alpha-cristobalite SiO2 (101) surface carrying 4.9 × 10¹⁴ single silanols/cm², band of the Si-O stretch of O bonded to Hf and Si (mixed with the Hf-O stretch of O bonded to Hf and Si; one mode per cell) at the reacting site after the step O-HfCl3* + H2O2 → O-HfCl2(OOH)* + HCl (earlier: HfCl4 binds at O-H and loses Cl as HCl), slab model with a cell area of 1.6 nm² by HSE06-D3(BJ) (remark: the product may have lower forms) -> average length of the stretching bonds 1.616 angstrom